Computed values

1. C49 HfSi2 (Cmcm), interstitial C: DFT-r2SCAN binding energy of a single interstitial C atom -2.53 eV, excess volume of the cell with one added C atom over the pristine cell 11.0 Å³, total magnetic moment of the cell with one extra C atom relative to the pristine cell 0.00 μ_B
2. Sc4Fe3Ga16 (P4/mmm): DFT-r2SCAN (remark: with most of the surface rearranged) particle elongation (Gibbs–Wulff construction) 1.06, flatness of the crystal's equilibrium form 1, weighted surface energy γ̄ (Wulff shape) 1.139 J/m^2, energy of formation for a particle 5 nanometres in size -0.238 eV per atom, sphericity of the equilibrium crystal shape 0.94
3. Ta5Mo (P4/mmm), (001) surface: DFT (LDA) surface energy 3.00 J/m^2
4. Fe9Co7 (Pm-3m), double counting: fixed, kelvin: 600: r2SCAN+DMFT at 600 K with a fixed double counting magnetic-ion PDOS normalized to the total DOS at the poorer DMFT gap edge (0 when the gap is absent or determined by a wide band) 0.00 %
5. (001)-oriented Rb2HgF4 surface (I4/mmm): DFT-r2SCAN ionization energy 5.40 eV
6. (02-21)-oriented ZrNb2Fe9 surface (R-3m): DFT-r2SCAN surface energy 2.50 J/m^2
7. Ga3AsTe2Se (Cm), Ga-site Mn (Mn_Ga): the study of a defect in HSE06 (with r2SCAN+rVV10's lattice and size correction) acceptor transition level of the defect above the valence band maximum (HSE06) 0.31 eV, deepest defect energy level above the VBM or below the CBM, whichever is closer (DFT-HSE06) 0.31 eV
8. CuSn2Sb3 (Cc): DFT-r2SCAN volume per atom 31.8 A^3/atom
9. ordered In0.5Ga0.5O (R-3m): DFT-HSE06 net magnetization 0.00 μ_B/atom
10. Ni3Zn (P63/mmc): DFT-r2SCAN average vacancy-set energy 1.45 eV
11. Zr4ZnGa10Al (Pmm2): r2SCAN+rVV10 calculated density 7.13 g/cm³, E_hull (compound itself excluded from the hull) 19 meV per atom, atomization energy per atom 4.26 eV per atom, DOS at the Fermi level 0.22 per eV per atom
12. PbHf24Si7O64 (P-42m), gap: HSE06: the Bethe-Salpeter equation (on r2SCAN's bands) BSE binding energy of the lowest singlet exciton 0.634 eV, energy of the lowest singlet exciton relative to the lowest triplet 277.7 meV
13. Hf2NbC2 (C2/c): DFT-PBEsol theoretical band gap Eg 0.00 eV
14. CsCl-type YZn: DFT-r2SCAN (remark: another defect is cheaper) ΔE for the lowest-energy site swap of two unlike atoms 3.00 eV
15. YSi3 (I4/mmm), interstitial F atom (F_i): DFT-r2SCAN (remark: with the framework broken) binding energy of a single interstitial F atom 2.37 eV
16. Tl2MoF5 (Pnma): r2SCAN+U largest site-resolved magnetic moment 1.71 μ_B, magnetisation μ0M 0.00 T, ferromagnetic stabilization energy relative to the lowest competing magnetic order -20 meV per magnetic atom